Relaxed structures from a DFT study of an O vacancy near the interface of SiO2 on the polar faces of 4H-SiC (model 3)

They can include metastable forms and reference structures, such as a clean host or a free molecule. Learned potentials proposed many of the starting structures, and made any amorphous part.

A periodic cell (C91H8O61Si119, charge +1, net moment 1 μB), relaxed in HSE06:
279
Lattice="11.0972 0 0 -0.4268 11.089 0 -0.2774 0.1456 26.3739" pbc="T T T"
C 4.104 4.487 0.627
C 3.263 7.47 0.642
C 7.986 0.794 0.716
C 4.994 1.534 0.734
C 1.916 2.183 0.742
C 7.116 3.76 0.707
C 5.464 9.659 0.726
C 11.085 0.062 0.753
C 10.098 3.02 0.753
C 1.132 5.226 0.768
C 9.273 5.979 0.812
C 6.29 6.72 0.788
C 0.306 8.179 0.812
C 8.479 8.993 0.837
C 2.366 10.417 0.83
Si 9.73 1.272 1.295
Si 6.701 2.033 1.341
Si 3.677 2.752 1.252
Si 8.825 4.252 1.346
Si 5.828 4.985 1.321
Si 2.847 5.731 1.293
Si 4.992 7.948 1.34
Si 4.143 10.896 1.308
Si 0.697 3.501 1.351
Si -0.127 6.463 1.387
Si 8.005 7.217 1.365
Si 2.003 8.663 1.385
Si 10.197 9.455 1.423
Si 7.138 10.19 1.398
Si 1.583 0.549 1.618
C 9.699 1.288 3.219
C 6.696 2.034 3.228
C 3.689 2.771 3.183
C 0.72 3.509 3.246
C 8.83 4.25 3.238
C 5.835 4.991 3.213
C 2.862 5.736 3.201
C 4.986 7.953 3.23
C 4.133 10.901 3.221
C -0.122 6.472 3.27
C 7.992 7.23 3.251
C 2.015 8.68 3.274
C 10.15 9.441 3.301
C 7.136 10.174 3.269
C 1.582 0.556 3.415
Si 5.406 3.268 3.833
Si 2.43 4.011 3.843
Si 4.561 6.226 3.847
Si 6.27 0.311 3.865
Si 3.31 1.06 3.896
Si 0.282 1.805 3.915
Si 8.411 2.523 3.853
Si 10.541 4.749 3.872
Si 7.552 5.489 3.85
Si 1.587 6.957 3.88
Si 9.702 7.711 3.891
Si 6.699 8.445 3.869
Si 3.716 9.182 3.877
Si 8.852 10.666 3.888
Si 0.742 9.901 3.952
C 5.417 3.274 5.736
C 2.438 4.017 5.748
C 7.556 5.494 5.748
C 4.566 6.234 5.745
C 6.274 0.312 5.761
C 3.302 1.062 5.785
C 0.296 1.804 5.798
C 8.412 2.53 5.753
C 10.55 4.757 5.768
C 1.589 6.971 5.775
C 9.697 7.715 5.782
C 6.699 8.447 5.762
C 3.716 9.192 5.773
C 0.737 9.921 5.829
C 8.844 10.667 5.782
Si 1.586 0.572 6.412
Si 9.689 1.304 6.394
Si 6.699 2.041 6.361
Si 3.716 2.79 6.374
Si 0.734 3.531 6.389
Si 8.841 4.261 6.364
Si 5.846 5.003 6.354
Si 2.866 5.74 6.378
Si -0.119 6.486 6.39
Si 7.986 7.22 6.375
Si 4.993 7.956 6.378
Si 2.017 8.691 6.414
Si 10.12 9.436 6.419
Si 7.132 10.169 6.383
Si 4.146 10.913 6.394
C 8.852 4.27 8.25
C 5.848 5.01 8.243
C 1.583 0.579 8.313
C 9.695 1.305 8.275
C 6.7 2.042 8.251
C 3.713 2.792 8.259
C 0.74 3.535 8.282
C 2.865 5.749 8.272
C -0.113 6.502 8.283
C 7.993 7.229 8.261
C 4.991 7.961 8.27
C 2.013 8.703 8.306
C 10.123 9.446 8.314
C 7.135 10.167 8.276
C 4.14 10.916 8.282
Si 7.138 3.777 8.842
Si 10.967 0.084 8.938
Si 7.989 0.808 8.875
Si 4.983 1.56 8.879
Si 2.019 2.308 8.919
Si 10.126 3.029 8.881
Si 4.141 4.51 8.872
Si 1.157 5.264 8.897
Si 9.275 6.004 8.877
Si 6.288 6.739 8.869
Si 3.288 7.472 8.912
Si 0.308 8.224 8.944
Si 8.421 8.942 8.927
Si 5.424 9.686 8.895
Si 2.436 10.428 8.926
C 7.147 3.784 10.712
C 7.986 0.803 10.755
C 4.975 1.563 10.774
C 2.024 2.324 10.84
C 10.131 3.025 10.771
C 4.14 4.512 10.762
C 1.155 5.276 10.795
C 9.29 6.012 10.762
C 6.296 6.748 10.751
C 3.281 7.478 10.822
C 8.433 8.938 10.844
C 5.421 9.687 10.787
C 2.433 10.44 10.831
C 10.963 0.1 10.855
C 0.314 8.244 10.867
Si 6.705 2.054 11.294
Si 8.863 4.281 11.317
Si 5.862 5.018 11.3
Si 1.584 0.593 11.446
Si 9.65 1.326 11.442
Si 3.744 2.811 11.447
Si 0.719 3.56 11.397
Si 2.869 5.737 11.389
Si -0.12 6.509 11.432
Si 8.002 7.192 11.435
Si 5.005 7.955 11.389
Si 7.134 10.172 11.398
Si 4.149 10.924 11.413
Si 2.024 8.732 11.493
Si 10.127 9.472 11.515
C 6.695 2.037 13.107
C 8.894 4.295 13.147
C 5.844 5.028 13.122
C 1.585 0.637 13.335
C 0.697 3.586 13.316
C 2.88 5.728 13.307
C -0.098 6.526 13.338
C 5.008 7.927 13.268
C 7.12 10.153 13.276
C 4.163 10.929 13.31
C 9.604 1.352 13.386
C 8.01 7.147 13.365
C 3.779 2.828 13.492
C 2.052 8.755 13.461
C 10.133 9.506 13.475
Si 6.308 0.374 13.797
Si 0.237 1.853 13.848
Si 2.405 4.025 13.849
Si 4.626 6.188 13.84
Si 6.724 8.392 13.846
Si 8.263 2.698 13.871
Si 5.648 3.352 13.901
Si 10.477 4.833 13.914
Si 7.522 5.312 13.88
Si 1.625 6.989 13.905
Si 3.328 1.062 13.953
Si 9.699 7.732 14.001
Si 3.834 9.197 13.983
Si 8.759 10.701 14.008
Si 0.768 10.042 14.082
C 7.149 3.783 15.112
O 6.45 0.604 15.411
O 0.143 2.037 15.458
O 4.736 5.942 15.469
O 1.814 6.797 15.519
H 9.711 7.693 15.482
O 6.675 8.26 15.469
O 3.345 0.926 15.586
O 10.189 4.965 15.565
O 4.207 9.176 15.61
O 8.449 10.705 15.642
O 0.929 10.348 15.726
O 1.874 4.078 15.947
H 7.149 3.771 16.196
Si 5.532 8.769 16.494
Si 7.107 11.127 16.472
Si 2.304 0.256 16.633
Si 1.931 5.678 16.646
Si 0.871 2.779 16.656
Si 4.732 6.061 17.08
Si 10.415 5.029 17.179
O 6.287 9.968 17.275
O 1.665 1.595 17.378
O 7.938 1.196 17.5
O 5.198 7.547 17.499
O -0.225 3.506 17.581
O 3.208 5.827 17.566
O 0.653 5.858 17.563
O 5.546 4.877 17.783
O 2.55 10.555 17.852
O 9.331 5.772 18.095
Si 7.615 1.685 18.988
O 7.01 3.179 18.984
Si 5.699 4.091 19.195
Si 2.547 10.485 19.473
O 4.434 3.153 19.586
Si 9.579 6.398 19.607
O 6.57 0.681 19.715
O 10.428 7.784 19.749
O 8.993 1.7 19.823
O 3.821 9.574 19.884
O 1.179 9.736 19.911
O 3.071 0.894 20.111
O 8.091 6.726 20.098
O 5.929 5.197 20.34
O 10.322 5.209 20.427
O 5.784 7.838 20.574
Si 0.338 8.62 20.727
Si 3.845 2.174 20.761
Si 6.684 6.531 20.846
Si 4.721 8.943 21.076
Si 6.302 0.614 21.324
Si 9.076 1.707 21.437
O 1.3 7.531 21.407
O 5.064 1.595 21.657
O 2.902 3.047 21.736
O 5.533 10.181 21.75
O 10.217 0.692 21.901
O 9.452 3.183 21.929
Si 10.336 4.528 21.899
O 7.641 1.206 22.022
O -0.388 9.365 21.959
O 2.9 5.69 22.145
O 3.741 8.207 22.115
O 7.013 6.316 22.412
Si 2.496 7.233 22.432
O 0.716 4.239 22.459
Si 2.325 4.258 22.639
Si 10.011 10.506 22.843
O 9.588 5.569 22.863
O 8.591 9.887 23.314
Si 8.192 6.056 23.474
O 2.038 7.495 23.99
O -0.226 11.044 24.108
O 2.743 4.158 24.215
O 8.588 7.424 24.209
Si 8.006 8.892 24.433
O 6.408 8.801 24.544
O 7.703 5.033 24.599
O 7.403 2.472 24.685
O 5.295 4.009 24.661
O 6.121 0.178 24.768
O 4.14 6.366 24.816
O 3.908 9.089 24.757
Si 3.95 4.774 25.133
Si 3.202 7.674 25.141
Si 7.533 0.943 25.21
Si 6.801 3.862 25.23
Si 5.287 9.761 25.245
Si 0.747 0.398 25.553
O 1.3 1.97 25.716
O 8.544 9.445 25.84
O 1.681 10.57 25.8
H 4.725 1.658 26.012
H 9.849 3.194 26.029
H 0.807 5.37 26.044
H 9.027 6.143 26.097
H 6.03 6.877 26.068
H 0.025 8.333 26.089

A periodic cell (C91H8O61Si119), relaxed in HSE06:
279
Lattice="11.0972 0 0 -0.4268 11.089 0 -0.2774 0.1456 26.3739" pbc="T T T"
C 4.105 4.497 0.607
C 3.248 7.488 0.567
C 8.014 0.79 0.681
C 5.013 1.531 0.711
C 10.112 3.018 0.744
C 7.122 3.769 0.688
C 5.485 9.648 0.679
C 0.019 0.06 0.757
C 1.939 2.188 0.757
C 1.134 5.224 0.754
C 9.278 5.974 0.805
C 6.293 6.714 0.767
C 0.313 8.178 0.801
C 8.492 8.983 0.823
C 2.392 10.418 0.836
Si 3.697 2.756 1.245
Si 9.753 1.269 1.286
Si 6.721 2.032 1.319
Si 8.833 4.249 1.336
Si 5.832 4.985 1.31
Si 2.848 5.746 1.262
Si 4.986 7.943 1.296
Si 4.168 10.89 1.288
Si 0.709 3.502 1.351
Si -0.123 6.461 1.379
Si 8.01 7.21 1.359
Si 2.012 8.662 1.372
Si 10.21 9.452 1.417
Si 7.154 10.185 1.373
Si 1.608 0.549 1.63
C 9.715 1.282 3.209
C 6.714 2.029 3.207
C 3.708 2.768 3.172
C 0.733 3.506 3.24
C 8.841 4.244 3.227
C 5.844 4.986 3.2
C 2.871 5.738 3.178
C 8 7.222 3.241
C 4.991 7.947 3.197
C 7.15 10.168 3.245
C 4.154 10.895 3.203
C -0.112 6.466 3.261
C 2.026 8.672 3.261
C 10.162 9.433 3.292
C 1.601 0.55 3.419
Si 8.426 2.516 3.845
Si 5.423 3.263 3.825
Si 2.446 4.01 3.833
Si 7.561 5.482 3.845
Si 4.569 6.223 3.834
Si 6.287 0.305 3.852
Si 3.331 1.056 3.891
Si 0.298 1.8 3.914
Si 10.552 4.743 3.869
Si 1.598 6.951 3.874
Si 9.712 7.703 3.886
Si 6.706 8.438 3.852
Si 3.729 9.175 3.864
Si 0.755 9.892 3.95
Si 8.865 10.659 3.879
C 6.291 0.304 5.745
C 8.427 2.521 5.741
C 5.433 3.266 5.724
C 2.453 4.011 5.737
C 7.567 5.484 5.74
C 4.577 6.226 5.731
C 6.71 8.437 5.746
C 3.321 1.055 5.777
C 0.312 1.797 5.792
C 10.563 4.749 5.761
C 1.603 6.96 5.767
C 9.71 7.704 5.776
C 3.73 9.182 5.759
C 0.753 9.909 5.822
C 8.859 10.656 5.769
Si 1.603 0.562 6.409
Si 9.704 1.294 6.388
Si 6.714 2.033 6.354
Si 3.733 2.785 6.374
Si 0.75 3.524 6.39
Si 8.854 4.253 6.363
Si 5.855 4.994 6.354
Si 2.879 5.731 6.38
Si -0.103 6.475 6.394
Si 7.998 7.21 6.372
Si 5.004 7.945 6.375
Si 2.033 8.678 6.415
Si 10.135 9.424 6.417
Si 7.147 10.158 6.374
Si 4.163 10.903 6.387
C 6.715 2.032 8.237
C 8.865 4.26 8.244
C 5.855 4.998 8.241
C 1.601 0.565 8.302
C 9.712 1.292 8.262
C 3.728 2.786 8.256
C 0.757 3.526 8.279
C 2.877 5.736 8.272
C -0.094 6.487 8.283
C 8.008 7.214 8.255
C 5.003 7.944 8.264
C 2.031 8.685 8.303
C 10.141 9.431 8.306
C 7.152 10.152 8.26
C 4.158 10.903 8.268
Si 7.149 3.768 8.841
Si 10.985 0.07 8.933
Si 8.004 0.795 8.863
Si 4.998 1.549 8.875
Si 2.036 2.295 8.922
Si 10.142 3.016 8.878
Si 4.146 4.504 8.897
Si 1.176 5.252 8.92
Si 9.296 5.992 8.884
Si 6.302 6.724 8.873
Si 3.301 7.45 8.931
Si 8.439 8.928 8.922
Si 5.44 9.668 8.887
Si 2.454 10.412 8.922
Si 0.327 8.208 8.952
C 8.001 0.787 10.733
C 7.155 3.776 10.706
C 6.314 6.73 10.749
C 10.98 0.081 10.841
C 4.991 1.55 10.757
C 2.043 2.304 10.828
C 10.146 3.01 10.756
C 4.138 4.51 10.793
C 1.173 5.259 10.82
C 9.318 6 10.767
C 3.296 7.447 10.841
C 8.454 8.92 10.833
C 5.442 9.663 10.771
C 2.455 10.418 10.816
C 0.337 8.226 10.872
Si 6.719 2.04 11.28
Si 8.879 4.265 11.312
Si 5.865 5.007 11.32
Si 1.606 0.574 11.434
Si 9.665 1.311 11.426
Si 0.738 3.532 11.415
Si 8.022 7.173 11.433
Si 5.021 7.933 11.396
Si 7.154 10.156 11.382
Si 4.173 10.905 11.392
Si 3.758 2.797 11.47
Si 2.862 5.723 11.496
Si -0.087 6.496 11.473
Si 2.051 8.71 11.506
Si 10.149 9.454 11.515
C 6.718 2.024 13.087
C 8.91 4.28 13.134
C 5.844 5.02 13.143
C 1.612 0.609 13.312
C 0.714 3.539 13.295
C 5.031 7.901 13.27
C 7.147 10.135 13.254
C 4.2 10.904 13.274
C 9.615 1.328 13.35
C 3.798 2.807 13.443
C -0.063 6.513 13.393
C 8.029 7.127 13.351
C 2.09 8.742 13.448
C 2.849 5.708 13.466
C 10.159 9.483 13.474
Si 6.334 0.359 13.768
Si 0.248 1.814 13.836
Si 6.75 8.376 13.826
Si 3.367 1.048 13.9
Si 8.284 2.68 13.853
Si 5.649 3.324 13.887
Si 10.521 4.782 13.891
Si 7.536 5.289 13.877
Si 4.614 6.17 13.894
Si 2.393 3.934 14.049
Si 9.71 7.706 14.011
Si 3.87 9.184 13.973
Si 8.787 10.688 13.987
Si 1.631 7.034 14.096
Si 0.814 10.016 14.062
C 7.164 3.753 15.1
O 6.476 0.591 15.381
O 0.129 1.853 15.449
O 6.754 8.286 15.448
O 3.439 0.869 15.52
O 10.251 4.835 15.524
O 4.753 5.993 15.52
H 9.679 7.677 15.492
O 4.274 9.154 15.6
O 8.484 10.715 15.621
O 2.073 3.633 15.68
O 1.67 7.273 15.743
O 1.029 10.265 15.706
H 7.172 3.745 16.185
Si 7.144 11.143 16.441
Si 1.046 2.633 16.517
Si 5.615 8.775 16.482
Si 2.432 0.176 16.569
Si 10.562 4.857 17.106
Si 4.662 6.152 17.119
O 1.745 1.438 17.339
O 6.346 9.988 17.264
Si 1.743 6.959 17.365
O 7.945 1.228 17.464
O 0.025 3.394 17.507
O 0.662 5.805 17.54
O 5.354 7.566 17.512
O 3.164 6.259 17.664
O 2.801 10.511 17.745
O 5.336 4.873 17.818
O 9.351 5.434 18.013
Si 7.587 1.699 18.944
O 6.958 3.184 18.931
Si 5.642 4.085 19.19
Si 9.633 6.197 19.437
O 10.52 7.565 19.383
Si 2.635 10.457 19.353
Si 0.989 8.043 19.489
O 4.415 3.125 19.634
O 1.233 9.66 19.61
O 6.533 0.693 19.668
O 8.963 1.685 19.798
O 3.879 9.534 19.845
O 8.182 6.597 19.995
O 3.063 0.838 20.051
O 5.954 5.178 20.337
O 10.41 5.11 20.369
O 5.931 7.831 20.491
Si 3.811 2.109 20.753
Si 6.783 6.492 20.777
O 1.499 7.508 20.969
Si 4.819 8.888 20.995
Si 6.274 0.582 21.274
Si 9.027 1.695 21.405
O 5.001 1.49 21.657
O 5.597 10.132 21.697
O 2.88 2.965 21.752
Si 10.361 4.47 21.848
O 9.414 3.169 21.898
O 10.086 0.636 22
O 7.576 1.232 21.978
O 3.861 8.081 22.001
O 2.837 5.63 22.077
Si 2.514 7.216 22.206
O 7.119 6.321 22.354
O 0.704 4.127 22.459
Si 2.308 4.202 22.621
O 9.664 5.56 22.793
O 8.747 9.621 23.282
Si 8.262 5.971 23.431
Si 9.481 11.055 23.453
O 2.038 7.581 23.76
O -0.147 11.056 24.124
O 2.728 4.146 24.2
O 8.634 7.263 24.305
Si 8.048 8.731 24.437
O 8.996 0.818 24.468
O 7.791 4.884 24.501
O 6.442 8.627 24.534
O 5.289 4.154 24.62
O 7.115 2.423 24.682
O 3.949 9.104 24.672
O 5.934 11.103 24.68
O 4.05 6.392 24.754
Si 3.146 7.724 25.004
Si 3.911 4.812 25.11
Si 7.567 0.987 25.203
Si 6.76 3.878 25.209
Si 5.365 9.672 25.199
Si 0.803 0.408 25.577
O 1.345 1.976 25.732
O 8.532 9.408 25.812
O 1.725 10.565 25.802
H 4.744 1.661 25.986
H 9.869 3.19 26.021
H 0.796 5.36 26.03
H 6.039 6.858 26.046
H 9.032 6.137 26.09
H 0.029 8.334 26.078

A periodic cell (C91H8O62Si119), relaxed in r2SCAN:
280
Lattice="11.0972 0 0 -0.4268 11.089 0 -0.2774 0.1456 26.3739" pbc="T T T"
C 4.114 4.504 0.611
C 3.244 7.481 0.577
C 7.991 0.789 0.704
C 4.992 1.552 0.705
C 10.101 3.039 0.74
C 7.127 3.776 0.681
C 1.125 5.241 0.746
C 5.457 9.667 0.678
C 11.082 0.097 0.757
C 1.926 2.22 0.771
C 9.269 5.995 0.788
C 6.288 6.733 0.757
C 0.288 8.201 0.769
C 8.469 9.019 0.816
C 2.347 10.442 0.782
Si 9.756 1.298 1.296
Si 6.678 2.078 1.346
Si 3.677 2.782 1.256
Si 8.833 4.273 1.336
Si 5.827 5.005 1.306
Si 2.841 5.749 1.262
Si 8.001 7.233 1.336
Si 4.971 7.949 1.298
Si 1.99 8.679 1.332
Si 4.124 10.905 1.27
Si 0.699 3.528 1.357
Si -0.132 6.486 1.361
Si 10.192 9.48 1.397
Si 7.119 10.17 1.399
Si 1.582 0.568 1.607
C 9.687 1.303 3.208
C 6.693 2.044 3.213
C 3.689 2.786 3.178
C 0.712 3.526 3.244
C 8.825 4.265 3.224
C 5.834 5.003 3.195
C 2.855 5.749 3.178
C -0.129 6.486 3.248
C 7.986 7.244 3.226
C 4.975 7.962 3.196
C 2.006 8.693 3.235
C 4.125 10.912 3.188
C 10.142 9.452 3.279
C 7.123 10.186 3.255
C 1.579 0.567 3.403
Si 5.398 3.286 3.834
Si 2.425 4.027 3.841
Si 7.547 5.504 3.844
Si 4.551 6.237 3.834
Si 6.255 0.317 3.857
Si 3.303 1.071 3.89
Si 0.28 1.817 3.913
Si 8.409 2.539 3.852
Si 10.536 4.767 3.872
Si 1.581 6.971 3.864
Si 9.696 7.723 3.88
Si 6.688 8.449 3.857
Si 3.704 9.19 3.855
Si 0.735 9.91 3.939
Si 8.846 10.674 3.88
C 6.265 0.319 5.746
C 8.404 2.538 5.745
C 5.411 3.281 5.728
C 2.431 4.025 5.742
C 7.547 5.502 5.739
C 4.556 6.24 5.731
C 6.689 8.451 5.748
C 3.296 1.069 5.776
C 0.288 1.811 5.791
C 10.541 4.766 5.763
C 1.581 6.977 5.761
C 9.688 7.72 5.772
C 3.707 9.197 5.754
C 0.73 9.925 5.816
C 8.836 10.672 5.77
Si 1.579 0.576 6.414
Si 9.681 1.309 6.396
Si 6.691 2.047 6.363
Si 3.709 2.797 6.381
Si 0.726 3.539 6.397
Si 8.833 4.271 6.37
Si 5.836 5.011 6.361
Si 2.856 5.747 6.384
Si -0.125 6.492 6.397
Si 7.978 7.226 6.379
Si 4.981 7.96 6.379
Si 2.009 8.694 6.416
Si 10.113 9.439 6.42
Si 7.123 10.172 6.381
Si 4.137 10.917 6.393
C 6.69 2.043 8.243
C 8.841 4.273 8.249
C 5.833 5.011 8.245
C 1.575 0.578 8.306
C 9.686 1.305 8.269
C 3.704 2.797 8.261
C 0.731 3.538 8.284
C 2.853 5.75 8.274
C -0.119 6.501 8.287
C 7.984 7.228 8.261
C 4.979 7.958 8.267
C 2.005 8.7 8.305
C 10.115 9.445 8.31
C 7.126 10.165 8.267
C 4.132 10.916 8.273
Si 10.959 0.082 8.946
Si 7.978 0.807 8.878
Si 4.973 1.561 8.887
Si 2.01 2.307 8.934
Si 10.116 3.029 8.891
Si 7.125 3.779 8.851
Si 4.122 4.514 8.902
Si 1.15 5.264 8.927
Si 9.27 6.005 8.896
Si 6.278 6.738 8.883
Si 3.276 7.464 8.936
Si 8.414 8.941 8.935
Si 5.414 9.682 8.899
Si 2.428 10.427 8.931
Si 0.3 8.222 8.96
C 7.972 0.796 10.749
C 7.13 3.781 10.713
C 4.964 1.561 10.769
C 2.014 2.315 10.841
C 10.117 3.019 10.768
C 4.115 4.516 10.794
C 1.145 5.268 10.825
C 9.287 6.01 10.779
C 6.287 6.741 10.759
C 3.269 7.46 10.844
C 8.425 8.932 10.848
C 5.413 9.677 10.783
C 2.426 10.433 10.824
C 10.953 0.091 10.855
C 0.306 8.236 10.879
Si 6.691 2.049 11.303
Si 8.849 4.274 11.33
Si 5.843 5.013 11.327
Si 9.637 1.319 11.446
Si 0.708 3.543 11.432
Si 4.993 7.946 11.41
Si 7.124 10.166 11.408
Si 4.143 10.918 11.412
Si 1.577 0.586 11.459
Si 3.73 2.806 11.487
Si 2.842 5.729 11.493
Si -0.118 6.505 11.482
Si 7.993 7.186 11.455
Si 2.021 8.725 11.51
Si 10.12 9.464 11.536
C 6.687 2.03 13.111
C 5.826 5.019 13.142
C 8.875 4.286 13.15
C 1.579 0.619 13.34
C 0.679 3.549 13.311
C 5 7.914 13.282
C 7.112 10.143 13.28
C 4.165 10.916 13.295
C 9.585 1.331 13.37
C 2.835 5.707 13.449
C -0.094 6.516 13.398
C 7.998 7.143 13.381
C 2.054 8.754 13.442
C 3.763 2.812 13.465
C 10.128 9.491 13.498
Si 6.298 0.367 13.799
Si 3.333 1.055 13.942
Si 0.212 1.825 13.864
Si 8.254 2.686 13.881
Si 5.618 3.333 13.911
Si 10.482 4.79 13.913
Si 7.506 5.298 13.903
Si 4.601 6.173 13.885
Si 6.711 8.386 13.866
Si 1.619 7.027 14.048
Si 9.687 7.714 14.037
Si 3.828 9.193 13.986
Si 8.751 10.692 14.021
Si 2.358 3.945 14.064
Si 0.783 10.024 14.094
C 7.133 3.761 15.129
O 6.433 0.599 15.413
O 0.068 1.888 15.475
O 10.172 4.852 15.541
O 4.818 5.981 15.495
H 9.672 7.679 15.519
O 6.678 8.291 15.49
O 3.401 0.875 15.563
O 4.201 9.179 15.616
O 2.023 3.662 15.694
O 1.733 7.23 15.677
O 1.001 10.272 15.737
O 8.434 10.709 15.653
H 7.138 3.755 16.215
Si 0.989 2.67 16.546
Si 5.525 8.786 16.52
Si 7.094 11.146 16.485
Si 2.386 0.192 16.629
Si 10.484 4.902 17.132
Si 4.672 6.09 17.096
Si 1.818 6.809 17.241
O 6.274 9.993 17.301
O 1.684 1.472 17.362
O 7.919 1.236 17.492
O -0.028 3.445 17.532
O 0.572 5.883 17.505
O 3.139 5.935 17.51
O 5.193 7.57 17.529
O 5.462 4.891 17.808
O 2.722 10.567 17.843
O 9.307 5.501 18.068
O 1.747 7.938 18.377
Si 7.632 1.731 18.989
O 7.015 3.222 18.988
Si 5.7 4.129 19.212
Si 9.611 6.265 19.502
O 10.508 7.625 19.485
Si 2.6 10.527 19.463
O 4.459 3.185 19.648
O 6.599 0.712 19.729
O 9.018 1.748 19.805
Si 0.903 8.229 19.762
O 3.867 9.613 19.915
O 1.191 9.831 19.896
O 8.155 6.699 20.029
O 3.129 0.924 20.12
O 10.334 5.131 20.423
O 5.953 5.245 20.35
O 5.88 7.901 20.537
Si 3.896 2.18 20.8
Si 6.754 6.573 20.799
O 1.506 7.458 21.051
Si 4.786 8.967 21.072
Si 6.363 0.629 21.342
Si 9.18 1.615 21.413
O 10.258 0.499 21.745
O 5.124 1.608 21.704
O 2.945 3.021 21.798
O 5.587 10.198 21.786
Si 10.373 4.474 21.899
O 7.712 1.206 22.036
O 9.587 3.07 21.986
O 2.967 5.677 22.12
O 3.828 8.18 22.101
Si 2.52 7.242 22.278
O 7.084 6.391 22.38
O 0.762 4.27 22.471
O -0.14 9.206 22.539
Si 2.363 4.269 22.633
O 9.613 5.512 22.869
Si 10.105 10.433 22.878
Si 8.252 6.101 23.441
O 8.52 10.046 23.362
O 2.049 7.467 23.856
O -0.031 0.315 24.148
O 2.754 4.171 24.227
O 8.635 7.456 24.22
Si 8.024 8.927 24.379
O 6.41 8.746 24.507
O 5.313 3.996 24.649
O 7.717 5.063 24.564
O 7.438 2.461 24.665
O 3.884 9.098 24.71
O 5.734 11.215 24.68
O 4.167 6.376 24.794
Si 3.168 7.662 25.036
Si 3.965 4.787 25.113
Si 6.825 3.91 25.202
Si 5.288 9.686 25.198
Si 7.273 1.045 25.347
Si 0.704 0.504 25.526
O 1.301 2.058 25.736
O 1.634 10.635 25.741
O 8.461 9.549 25.814
H 4.671 1.717 25.981
H 9.874 3.215 26.016
H 0.796 5.37 26.02
H 6.034 6.878 26.037
H -0.003 8.357 26.044
H 9.03 6.157 26.072
